Computed values

Compound; Symmetry; Method; Mean Bader basin volume (Cs) [Å³]; Mean Bader basin volume (Be) [Å³]; Mean Bader basin volume (B) [Å³]; Mean Bader basin volume (O) [Å³]
CsBe4(BO3)3; Pnma; DFT (r2SCAN); 33.6; 1.4; 1.6; 15.2